Computed values

When Si replacing S (Si_S) (site 3 of 4) in 6R-tantalum disulfide (1/16 substitution) is calculated with PET-OMAD-S (machine-learned potential) (remark: doubtful: it includes the strain energy of another functional's geometry), the ΔE_sub is 3.35 eV.
When Y replacing Sb (Y_Sb) (site 1 of 2) in trigonal GST-147 (1/12 substitution) is calculated with r2SCAN+rVV10 (remark: doubtful), the ΔE_sub is -3.60 eV.
When Pb substituting for Ge (site 1 of 2) in Y8Ge5Te [I-4] (1 in 10) is calculated with PET-OMat-S (machine-learned potential), the ΔE_sub is 0.90 eV.
When Ga replacing Sn (Ga_Sn) in Rh3BSn [I4/mcm, tetragonal] (1/6 substitution) is calculated with r2SCAN+SOC, the ΔE_sub is -0.07 eV.
We ran r²SCAN on Se substituting for Sb in U2SbN2 [P-3m1] (1 in 6) and found that its ΔE_sub is -1.85 eV.
We ran GGA-PBEsol on N replacing O (N_O) (3-fold site) in NaRuBi2O6 [R3, rhombohedral] (1/18 substitution) and found that its ΔE_sub is 3.16 eV.
When Cu replacing Ni (Cu_Ni) in ZrNiSi2 [Cmcm, orthorhombic] (1/8 substitution) is calculated with r²SCAN, the ΔE_sub is 1.43 eV.
When Zr replacing Hf (Zr_Hf) in Hf2V3Fe [R-3m, rhombohedral] (1/8 substitution) is calculated with r²SCAN, the ΔE_sub is 0.15 eV.
When Sn replacing Al (Sn_Al) (site 3 of 4) in Al4NP3 [Cm, monoclinic] (1/16 substitution) is calculated with optB88-vdW (remark: doubtful: it includes the strain energy of another functional's geometry), the ΔE_sub is 2.48 eV.
We ran r²SCAN on Ge replacing Ga (Ge_Ga) in Ta4GaTe4Se4 [F-43m, cubic] (1/4 substitution) and found that its ΔE_sub is 1.33 eV.
When Sn substituting for As in lautite (CuAsS) [Pnma] (1 in 16) is calculated with HSE, the ΔE_sub is 0.29 eV.
When Ag replacing Pt (Ag_Pt) in Fe2Pt [Fd-3m, cubic] (1/8 substitution) is calculated with rMS-RPBEl (remark: doubtful: it includes the strain energy of another functional's geometry), the ΔE_sub is 1.11 eV.
We ran OFR2 on Au substituting for Co in TaCo2Al [Fm-3m] (1 in 16) (remark: doubtful: it includes the strain energy of another functional's geometry) and found that its ΔE_sub is 1.85 eV.
We ran MACE-MPA-0 (machine-learned potential) on Ag replacing In (Ag_In) (11-fold site) in BaAu4In6 [P-6m2, hexagonal] (1/18 substitution) and found that its ΔE_sub is 0.27 eV.
When Ba replacing Sr (Ba_Sr) in SrGa2Te4 [Cccm, orthorhombic] (1/4 substitution) is calculated with r²SCAN, the ΔE_sub is -0.39 eV.
We ran HSE on Pb replacing Al (Pb_Al) (site 2 of 4) in TiWPt2Al4 [Pmm2, orthorhombic] (1/16 substitution) and found that its ΔE_sub is 2.64 eV.
We ran SevenNet-0 (machine-learned potential) on O replacing S (O_S) in Ag2HgGeS4 [I-42m, tetragonal] (1/16 substitution) and found that its ΔE_sub is -0.95 eV.
When Pt replacing Ir (Pt_Ir) (site 2 of 3) in La2Ir4NiGe3 [P-4m2, tetragonal] (1/12 substitution) is calculated with GGA-PBEsol, the ΔE_sub is -0.31 eV.
We ran HSE on Al substituting for Cd (site 3 of 3) in Cd3HgZn4S8 [Pm] (1 in 6) and found that its ΔE_sub is -0.11 eV.
When Cu replacing Mg (Cu_Mg) in MgHfZn2 [Fm-3m, cubic] (1/8 substitution) is calculated with HSE, the ΔE_sub is 0.23 eV.
When Cd substituting for In in CuInBrI3 [P1] (1 in 5) is calculated with r2SCAN+SOC (remark: doubtful: it includes the strain energy of another functional's geometry), the ΔE_sub is 0.60 eV.
We ran optPBE-vdW on Ge replacing As (Ge_As) in CuAsSe [Pnma, orthorhombic] (1/8 substitution) and found that its ΔE_sub is -0.25 eV.
When Pd replacing Hg (Pd_Hg) in cinnabar-type mercury(II) oxide (1/12 substitution) is calculated with MACE-MPA-0 (machine-learned potential) (remark: doubtful: it includes the strain energy of another functional's geometry), the ΔE_sub is 1.08 eV.
When Tl replacing In (Tl_In) (site 2 of 3) in In2GaAlSb4 [P-4m2, tetragonal] (1/8 substitution) is calculated with r²SCAN, the ΔE_sub is 0.71 eV.